crystal; space group; method; remark; net magnetic moment [μB per atom]
MoNaO3; P2_1/c; r²SCAN+U; -; 0.00
Ba24FeMo7O48; P1; r2SCAN; the magnetic order is undecided; 0.05
ZrN; P63/mmc; PBEsol; -; 0.00
As7F48In8Sb; R-3; r2SCAN; -; 0.00
Na2Ni3O5; C2/m; r²SCAN+U+rVV10; the magnetic order is undecided; 0.00
HgK; P-1; r2SCAN; -; 0.00
chalcopyrite BCuS2; -; r²SCANh; -; 0.00
GaSbTe2; R-3m; r²SCAN+rVV10; -; 0.00
Li2Ag2Ge; R-3m; r2SCAN; -; 0.00
BeIr2La2; C2/c; r2SCAN; -; 0.00
Ga13Nb5; Cmmm; r2SCAN; -; 0.00
Cr3Ir7; C2/m; r2SCAN; -; 0.00
CuSbTe; C2/m; rev-vdW-DF2; -; 0.00
O9Re2V; Cmc2_1; r²SCAN+rVV10; -; 0.00
As2CaHf; R-3m; r2SCAN; -; 0.00
Br8K2Sr3; C2/m; r2SCAN; -; 0.00